First-principles data

r2SCAN+rVV10 predicts that RbNpSn2Br8 [P2/m, #10] has an electron density-of-states effective mass of 2.5 m₀, an effective conduction band density of states (300 K) of 9.9e+19 cm⁻³, a separation between the lowest conduction band and the next one of the same spin of 0.01 eV, an energy of the opposite-spin conduction band minimum above the CBM of 0.04 eV, an effective mass of holes of 6.7 m₀ and a valence-band density-of-states effective mass of 3.7 m₀.
r2SCAN meta-GGA gives MgTiNi2Bi2 [I-42d, #122] an electron density-of-states effective mass of 3.2 m₀, an effective conduction band density of states (300 K) of 1.4e+20 cm⁻³, an E_CB2 − E_CB1 of 0.00 eV, an effective mass of holes of 0.77 m₀, a valence-band density-of-states effective mass of 0.83 m₀ and a valence band effective density of states N_v at room temperature of 1.9e+19 cm⁻³.